Task: estimate the TASK on r2SCAN+rVV10 geometries result for Sb-doped 2H-MoS₂ (P63/mmc) with 2.08% of S sites substituted (7.7×10²⁰ cm⁻³) (layered bulk crystal, periodic neutral dopants, pristine r2SCAN+rVV10 cell, no SOC) (remark: not checked against measurements).
Answer: energy of the conduction valley at K relative to the valley between Γ and K (undoped host) -0.072 eV and change on doping in the energy of the conduction valley at K relative to the valley between Γ and K 0.063 eV

Q: What does ωB97M-V//ωB97X-D3(BJ) give for the gas-phase ligand exchange Al(CH3CH(CH3)O)(CH3)2 + SiCl(CH3)3 → Al(CH3CH(CH3)O)(CH3)Cl + Si(CH3)4 (remark: not checked against measurements)?
A: The heat of reaction ΔH at 298 K is -53.0 kJ mol⁻¹, the Δ_rG(100 °C, 1 bar) is -39.7 kJ mol⁻¹, the Δ_rG(200 °C, 1 bar) is -36.5 kJ mol⁻¹, the Δ_rG(300 °C, 1 bar) is -33.4 kJ mol⁻¹ and the Δ_rG(400 °C, 1 bar) is -30.2 kJ mol⁻¹.

Q: What does r2SCAN give for H_i defect in amorphous In-Ge oxide, cation ratio In:Ge = 5:1 (averaged over samples, E_F at the CBM, relative to ½H₂) (remark: a learned potential made the glass; not checked against measurements)?
A: The E_f at the most stable site (q = +1) is -1.55 eV and the ΔE_f(q = -1) at the lowest-energy site, with q = -1 limited to the hydride is 1.20 eV.

Task: estimate the HSE06-D3(BJ) on r2SCAN+rVV10 geometries result for a bilayer of α-In2Se3-type Al2Te3 (fourfold side down) in AbBcA AbBcA stacking (sites lettered from the bottom, anions in capitals) (remark: not checked against measurements; rough, as the gap is nearly or fully closed; sensitive to the layer spacing, which this method didn't relax).
Answer: E_rel (reference: AbBcA BcCaB stacking) 152.49 meV per unit cell